r²SCAN+rVV10 run on Pt(MeCp)Me3 adsorbed on Ge(100)-(2×1), with one Cl on each dimer atom, adsorbed without dissociation, 0.78/nm² finished: shortest nonbonded H···Cl distance between adsorbate H and surface Cl = 2.80 angstrom, largest change in Pt-C bond length on adsorption = 0.025 angstrom